First-principles data

We ran transition-state theory on optB88-vdW//r2SCAN+rVV10 (no better than guessing on published processes) on the initial uptake of dicarbonyl(methylcyclopentadienyl)(nitrosyl)molybdenum after the inhibitor butanethiol (100 Pa; a full layer wherever it stays) on pristine TiN(100) against an amorphous SiO2 surface carrying 4.1 OH groups per nm² (under 10 Pa of precursor) (remark: r2SCAN+rVV10 missed its lab check on sticking probabilities; first steps on ideal surfaces, not a film's selectivity; one patch of a glass that a learned potential made; the limits are for a further step that takes 1 s or no time; the slab has a lower form; this approach missed its lab check on selectivity; uptake on TiN(100) may be too low) and found that its lower bound on log10 of the TiN(100):SiO2 uptake-rate ratio at 150 °C is -53.6 and its upper limit of lg(R_TiN(100)/R_SiO2) at T = 150 °C is -42.5.